First-principles data

crystal  case  theory  remark  result
α-cristobalite SiO<sub>2</sub>(101) with 4.9 ≡Si-OH per nm² (one OH per surface Si bearing it)  etch step (*O)3Si(OH) + HF(g) + HF(g) → (*O)3SiF + HF(g) + H2O(g) (HF replacing OH, with a second HF as the proton's relay), surface area of 1.63 nm² per cell  ωB97M-V//r²SCAN+rVV10 with a CCSD(T) cluster correction  not checked against measurements  co-adsorption energy of both molecules before reaction (negative if bound) -1.17 eV
(2×1)-reconstructed Ge(100) surface with each dimer atom capped by a single H  etch step (*Ge)2(*GeH)Ge(OH) + H2O(g) + H2O(g) → (*Ge)(*GeH)Ge(OH)2 + *GeH + H2O(g) (H2O breaking the Ge-Ge back bond, with a second H2O as the proton's relay), simulation cell of 1.28 nm²  HSE06-D3(BJ)//r²SCAN+rVV10  not checked against measurements  co-adsorption energy of both molecules before reaction (negative if bound) -0.92 eV; reaction energy (from the separated reactants to the separated products) 0.58 eV; reaction energy (from the separated reactants to the adsorbed products, before desorption) 0.11 eV; desorption energy of the gaseous product 0.47 eV
(0001) surface of β-Si<sub>3</sub>N<sub>4</sub> covered with NH<sub>2</sub> (6.0 nm⁻²) and NH (6.0 nm⁻²)  reaction N-Zr(NMe2)3* + NH3 + NH3 → N-Zr(NH2)(NMe2)2* + HNMe2 + NH3 (co-reactant's ligand exchange; following N-H* + Zr(NMe2)4 → N-Zr(NMe2)3* + HNMe2; the grafted Zr is bonded to one NH and one NH2 of the surface), in-plane supercell area of 1.50 nm²  HSE06-D3(BJ)//r²SCAN+rVV10  not checked against measurements; includes a rearrangement of the surface  co-adsorption energy of both molecules before reaction (negative if bound) -0.96 eV
Si0.5Ge0.5(100), with OH on each dimer's Si and H on its Ge, on alternate sides of the row  etch step (*GeH)(*Si)2Si(OH) + HF(g) + H2O(g) → (*GeH)(*Si)SiF(OH) + *SiH + H2O(g) (HF breaking the Si-Si back bond, with H2O as the proton's relay), at the Si that starts bonded to O at 1.66, Si at 2.35, Si at 2.36 and Ge at 2.47 Å, whose 2.35 Å bond breaks, 1.22 nm² cell  rev-vdW-DF2//r²SCAN+rVV10  not checked against measurements; one random arrangement of the alloy  co-adsorption energy of both molecules before reaction (negative if bound) -1.25 eV; reaction energy (from the separated reactants to the separated products, at the best site found) -0.91 eV